amorphous phase of InGaZnO$_4$ (3 K/ps quench), Zn atom (bonded to 4 O; 2.57 Å from the defect) at interstitial H (charge -1; as a hydroxyl; nearest metals Ga at 2.4 Å, In at 2.5 Å, Zn at 2.6 Å, In at 2.6 Å and Ga at 3.5 Å) by r²SCAN (remark: not checked against measurements; a learned potential made the glass; metals trap two of the electrons, and in HSE06 such forms are almost never as stable as charge +1; includes a lasting rearrangement of the glass; without the cell's charged background, about 0.2 eV higher per unit of positive charge; with the core hole its sign may differ) => Zn 1s BE shift (initial state only) vs. mean Zn BE of the defect-free film 0.04 eV, ΔE$_B$(Zn 1s, initial state) with respect to the same site in the defect-free cell 0.21 eV